DFT results

rock-salt TaC in Fm-3m, (110) surface, 4.7 Å film / DFT-PBEsol (remark: doubtful: the k-mesh, or the interpolation on it, may be too coarse) / near-Fermi-level density of states (DOS, window half-width ≈ 0.2 eV): 0.674 states/eV per atom